Ga4P2AsSb (Pmm2), -2% biaxial strain in the (100) plane
functional: r2SCAN0
calculated Eg^dir: 2.092 eV

berlinite (AlPO4) (P3_121), under biaxial strain of -2.4% in the (11-20) plane, other dimensions fixed
functional: PBE+D3
calculated Eg^dir: 6.147 eV

YSc4InN6 (P4mm)
functional: DFT-PBEsol
remark: doubtful: the gap is so narrow that the bands may be crossed or inverted
calculated Eg^dir: 0.072 eV

AlGaN2 (P3m1), (11-20)-plane biaxial strain: -1.5%
functional: HSE06@PBE
calculated Eg^dir: 4.124 eV

Cu2CsI3 (Cmcm)
functional: GLLB-SC
calculated Eg^dir: 3.866 eV

LiBSiO4 (I-4)
functional: PBE0@PBE
calculated Eg^dir: 9.781 eV

Li2GaAlO4 (C2/m)
functional: DFT-PBEsol
calculated Eg^dir: 5.036 eV

Zn5Mg3O8 (Pm), Pm ordering, 42% unlike pairs
functional: PBE0
calculated Eg^dir: 4.116 eV

CdMgCl4, sheet
functional: DFT (LDA)
calculated Eg^dir: 4.038 eV

AlBAs2 (P3m1)
functional: HSE06@PBE
remark: doubtful: the step to a band edge, which was taken from another method's bands, may not hold here
calculated Eg^dir: 0.996 eV

ilmenite-type BiNaO3, under +3.6% shear between [11-20] and [1-100]
functional: BLYP
calculated Eg^dir: 1.321 eV

Sc3In5N8 (P-42m)
functional: AM05
calculated Eg^dir: 1.183 eV

SnSi3 (R3m), +4.5% biaxial strain in the (0001) plane
functional: DFT-HSE06
calculated Eg^dir: 0.488 eV

Na3SbS4 (I-43m)
functional: HSE06@PBE
calculated Eg^dir: 2.990 eV

InGaTe2, sheet
functional: HSE06@PBE
calculated Eg^dir: 1.847 eV

ZnCdMgS3 (P3m1), under biaxial strain of +2.4% in the (0001) plane, other dimensions fixed
functional: HSE06@PBE
calculated Eg^dir: 2.451 eV